Compound  Symmetry  System  Method  Remark  Result
In<sub>3</sub>Al<sub>3</sub>AsP<sub>5</sub>  Cm  -  DFT-r2SCAN  -  harmonic mean of the directional hole effective masses 0.338 m₀; ΔH<sub>mix</sub> relative to InAlAs<sub>2</sub> (Cm) and InAlP<sub>2</sub> (Cm) 3.185 meV/atom
TiSnS4  Imma  Zr substituting for Sn, 1 in 6  DFT-PBEsol  -  substitutional energy -3.94 eV
Sc<sub>2</sub>In<sub>3</sub>AlN<sub>6</sub>  -  slab cut parallel to the (010) plane, approximately 10 Å thick, indexed in the unit cell of the ordered structure  DFT (LDA)  -  EA 3.88 eV
Fe<sub>3</sub>Cu  Pm-3m  -  DFT-PBEsol  doubtful  ΔE<sub>mix</sub> vs. Fm-3m Cu and Fm-3m Fe 86.44 meV/atom